Simulation summary

At the PBEsol ΔSCF on r2SCAN+rVV10 geometries level, a surface Ir atom (bonded to 9 Ir, and to N of the adsorbate; 1.2 Å below the adsorbate-free surface's top heavy atom) beside reacted SiH2(NMe2)2 (split into C4H12N2Si (on Ir and O), H (on O) and H (on Ir)) on (111) surface of iridium with 25% of its fcc hollows occupied by oxygen in a 2×2 superstructure (adsorbate coverage of 0.98 per nm²) (remark: its lab check passed, but had no case like this; other products may be lower) shows an Ir 4f7/2 BE (vs. E<sub>F</sub>, one-point calibration to experiment) of 60.74 eV and an E<sub>B</sub>(Ir 4f7/2) − E<sub>B</sub>(substrate Ir 4f7/2) of -0.07 eV.